{"formula": "low-cristobalite SiO2(101) (single-silanol coverage: 4.9 nm⁻²)", "case": "band of the O-H stretch of OH bonded to Si (one mode per cell) at the reacting site after the step O-Ru(C5H5)* + H2O → O-Ru(OH)* + CpH (earlier: RuCp2 binds at O-H and loses Cp as CpH), in-plane cell area of 1.6 nm²", "xc": "r²SCAN+rVV10", "remark": "the product may have lower forms", "average bond length for the stretching mode [Å]": 0.962, "Cartesian force constant of the bonded pair projected onto the bond axis [eV/Å²]": 49.5}
{"formula": "bare zinc-blende ZnS(110)", "case": "surface Zn atom (bonded to 3 S, and to Cl of the adsorbate; 2.2 Å below the adsorbate-free surface's top heavy atom) beside reacted SiCl4 (split into Cl3Si (on S and Zn) and Cl (on Zn)), 0.82 nm⁻² coverage", "xc": "r²SCAN ΔSCF on r²SCAN+rVV10 geometries", "remark": "its lab check passed, but had no case like this; other products may be lower", "ΔBE(Zn 2p3/2) vs. the substrate peak [eV]": 0.28, "initial-state component of the Zn 2p3/2 binding energy shift with respect to the substrate line [eV]": 0.13, "final-state relaxation term in BE(Zn 2p3/2) − BE(substrate Zn 2p3/2) [eV]": 0.15}
{"formula": "α-Al2O3 (surface orientation (1-102), no adsorbates)", "case": "ordered monolayer of the thiol C10H5F17S (R-SH → RS* + H*, R = 1H,1H,2H,2H-perfluorodecyl, H* on a surface anion), 3.08 molecules/nm², 3 per cell", "xc": "rev-vdW-DF2", "number of gauche torsions along the tails, N_g [per cell]": 1, "avg. no. of bonds to substrate [per molecule]": 1.33, "average S(molecule)–Al(surface) bond distance [Å]": 2.32, "F_ads–Al_surf bond distance [Å]": 2.05}
{"formula": "RuSi (ruthenium monosilicide)", "sg": "Pm-3m, no. 221", "case": "argon diffusing interstitially, at the highest saddle point of the 3D migration path, Ar with 2 Si and 4 Ru neighbors and host Si off-site, while at the energy minimum Ar displaces one Si and sits on its site", "xc": "r2SCAN meta-GGA", "vibrational quantum of Ar for the lower of two modes orthogonal to the reaction coordinate (rigid host) [meV]": 32, "higher vibrational energy ħω of Ar perpendicular to the migration path (host atoms fixed) [meV]": 32}